Calculated properties

| compound | space group | functional | result |
|---|---|---|---|
| MnFePt2Ni4 | Pmm2, orthorhombic | PET-OMat-S (machine-learned potential) | bulk modulus 92 GPa |
| Ti3MoCN | Amm2, orthorhombic | MACE-MPA-0 (machine-learned potential) | frequency of the lowest Γ-point optical mode (negative values denote imaginary frequencies) 87.74 cm^-1 |